Simulation summary

Formula & Space group & Case & Functional & Remark & Result \\
\hline
InAl3As4 & P-43m & interstitial Si, an ordered alloy & r2SCAN & - & Bader charge of the Si atom in charge state +2 0.18 e; Bader charge of the Si atom in charge state 0 -0.26 e; Bader charge of the Si atom in charge state -2 -0.15 e \\
clean GaAs(110) (ε_∥ = +3.0%) & - & neutral Si atom on Ga's site, 1.44 nm² cell & r2SCAN+rVV10 & includes a rearrangement of the surface & third-layer Si Bader charge 0.99 e \\